compound & case & method & remark & bond dissociation enthalpy at 298 K [kJ mol⁻¹] \\
\hline
gas-phase reaction AlCl2(iPr-amd) → AlCl2 + iPr-amd & iPr-amd: N,N'-diisopropylacetamidinato & CCSD(T)//PBE0-D3(BJ) & not checked against measurements & 529.8 \\